Simulation summary

Compound & Space group & Functional & Spectral width of the hyperbolic regime [eV] & Average interband ε₂ between 800 and 2500 nm \\
\hline
tetragonal La$_{2}$Rh$_{3}$IrGe$_{4}$ & P$\bar{4}$m2, No. 115 & r2SCAN & 0.00 & 38 \\
hexagonal Ni$_{7}$B$_{3}$ & P6$_{3}$mc, No. 186 & r2SCAN & 0.00 & 48 \\
tetragonal VCoRu$_{2}$ & P4/mmm, No. 123 & r2SCAN & 0.00 & 68 \\
orthorhombic YRhCu$_{4}$ & Cmmm, No. 65 & r2SCAN & 0.00 & 43 \\
monoclinic Sr$_{2}$IrZn$_{2}$ & C2/m, No. 12 & r2SCAN & 0.00 & 29 \\
orthorhombic Ca$_{2}$Pd$_{2}$Cu & Fdd2, No. 43 & r2SCAN & 0.00 & 34 \\
orthorhombic Ni$_{3}$Ge$_{2}$ & Cmcm, No. 63 & r2SCAN & 0.00 & 24 \\
tetragonal La$_{2}$ZnGa$_{7}$ & P$\bar{4}$m2, No. 115 & r2SCAN & 0.00 & 47 \\